Simulation summary

Within r2SCAN+rVV10//rev-vdW-DF2, the dissociation of adsorbed H2O into OH* and H* on Ru(0001) bearing 2.9 trimethylenemethane per nm² (1.02 nm² cell, tmm: trimethylenemethane) (remark: the same calculation in rev-vdW-DF2 missed its lab check on clean surfaces' barriers) is found to have an E_a from the adsorbed reactant of 0.48 eV, an E_a,rev (from separately adsorbed products) of 1.20 eV and a transition-state level on the energy profile, with the gas-phase reactant as zero of 0.26 eV. Within rev-vdW-DF2, the decomposition of *HCOOH to *HCO and *OH on PF3-modified Mo(110) (PF3 coverage 3.6 nm⁻²) (lateral cell area: 1.12 nm²) (remark: this method missed its lab check on clean surfaces' barriers) is found to have an E_a from the adsorbed reactant of 0.28 eV, an E_a,rev (from separately adsorbed products) of 1.81 eV and a transition-state energy relative to that on the clean surface, both referenced to the gas phase of -0.12 eV. the reaction Rh(EtCp)(cod)* → Rh(cyclo[CH2CH2CHCHCH2CHCHCH])(EtCp)* + H* on Rh(111) precovered with 5.7 NH per nm² (1.57 nm² cell, cod: 1,5-cyclooctadiene) was studied in optB88-vdW//rev-vdW-DF2 (remark: the same calculation in rev-vdW-DF2 missed its lab check on clean surfaces' barriers), where its E_a from the adsorbed reactant equals 1.24 eV. Within rev-vdW-DF2, the reaction Ir(Me-amd)(CO)2* → Ir(Me-amd)(CO)* + CO* on Ir(111) precovered with 1.9 Me-amd per nm² (1.61 nm² cell, Me-amd: N,N'-dimethylacetamidinate) (remark: this method missed its lab check on clean surfaces' barriers) is found to have an E_a from the adsorbed reactant of 0.15 eV, a transition-state level on the energy profile, with the gas-phase reactant as zero of -2.96 eV and a transition-state energy relative to that on the clean surface, both referenced to the gas phase of 0.36 eV.